First-principles data

- corundum (alumina), As_Al, charge -1, spin 1/2, about C3 symmetry, nucleus: Al with 6 O at 1.79 to 1.99 Å, 3.94 Å from the atom with the most spin, mean of 3 alike: HSE (remark: the isotropic part lacks core polarization) isotropic component of the aluminum-27 hyperfine interaction 1.83 MHz, ²⁷Al anisotropic hyperfine constant b (A∥ = a + 2b) 0.39 MHz
- wurtzite AlN in P63mc, As on Al's site, charge -3, spin 1/2, about C1 symmetry, nucleus: Al with 4 N at 1.81 to 1.90 Å, 3.22 Å from the atom with the most spin: r2SCAN on HSE06 geometries (remark: this charge is never the stable one; the isotropic part lacks core polarization) isotropic component of the aluminum-27 hyperfine interaction 32.6 MHz, ²⁷Al anisotropic hyperfine constant b (A∥ = a + 2b) 1.91 MHz
- monoclinic hafnium oxide, Va_O-Al_Hf, charge 0, spin 1/2, on the O site with 3 Hf at a mean 2.08 Å, about C1 symmetry, nucleus: Al with 5 O at 1.84 to 2.05 Å, part of the defect, 4.31 Å from the atom with the most spin: HSE (remark: the isotropic part lacks core polarization) isotropic component of the aluminum-27 hyperfine interaction 36.0 MHz, ²⁷Al anisotropic hyperfine constant b (A∥ = a + 2b) 2.59 MHz
- beta-Ga2O3 in C2/m, Al on Ga's site next to interstitial O, charge +1, spin 1/2, on the Ga site with 6 O at a mean 2.00 Å, about C1 symmetry, nucleus: Al with 6 O at 1.84 to 1.98 Å, part of the defect, 1.91 Å from the atom with the most spin: DD-PBE0 on HSE06 geometries (remark: the isotropic part lacks core polarization) isotropic component of the aluminum-27 hyperfine interaction -6.06 MHz, ²⁷Al anisotropic hyperfine constant b (A∥ = a + 2b) 1.58 MHz